Crystal & Space group & Theory & V/N [A^3/atom] \\
\hline
InGaNSb & Pmn21 & DFT-PBEsol & 20.9 \\
Ta$_{5}$NbC$_{3}$Se$_{6}$ & Cm, #8 & r²SCAN+D3(BJ)-ATM & 17.5 \\